Computed values

r2SCANh run on tetragonal AuCs2 (P4_2/mnm) finished: largest site-resolved magnetic moment = 0.05 μB, magnetic polarization J = 0.05 T
r2SCAN+U run on triclinic Mn6O30Si11V (P1) (remark: the magnetic order is undecided) finished: largest site-resolved magnetic moment = 4.21 μB, magnetic polarization J = 0.02 T, ferromagnetic stabilization energy relative to the lowest competing magnetic order = -3 meV per magnetic atom
r2SCAN run on triclinic As3IrNi3Se5 (P1) finished: largest site-resolved magnetic moment = 0.87 μB, magnetic polarization J = 0.00 T, magnitude of the spin polarization at the Fermi level = 0.00 %, ferromagnetic stabilization energy relative to the lowest competing magnetic order = -21 meV per magnetic atom
r2SCAN run on hexagonal Mn3MoN4 (P6_3/mmc) finished: largest site-resolved magnetic moment = 3.59 μB, magnetic polarization J = 0.00 T, magnitude of the spin polarization at the Fermi level = 0.00 %, ferromagnetic stabilization energy relative to the lowest competing magnetic order = -180 meV per magnetic atom
r2SCAN+U+rVV10 run on triclinic Al2Cu7O10 (P-1) (remark: the magnetic order is undecided) finished: largest site-resolved magnetic moment = 0.66 μB, magnetic polarization J = 0.06 T, ferromagnetic stabilization energy relative to the lowest competing magnetic order = -35 meV per magnetic atom
r2SCAN run on monoclinic S40Ta5V16 (P2/m) finished: largest site-resolved magnetic moment = 1.72 μB, magnetic polarization J = 0.19 T, magnitude of the spin polarization at the Fermi level = 100 %, ferromagnetic stabilization energy relative to the lowest competing magnetic order = -16 meV per magnetic atom
r2SCAN run on monoclinic ordered Ta0.75Nb0.25MnCo2Sb2 (C2) finished: largest site-resolved magnetic moment = 3.94 μB, magnetic polarization J = 0.45 T, magnitude of the spin polarization at the Fermi level = 100 %, ferromagnetic stabilization energy relative to the lowest competing magnetic order = 62 meV per magnetic atom
r2SCAN+U run on titanite-type MnO5Si2 finished: largest site-resolved magnetic moment = 4.19 μB, magnetic polarization J = 0.00 T, ferromagnetic stabilization energy relative to the lowest competing magnetic order = -3 meV per magnetic atom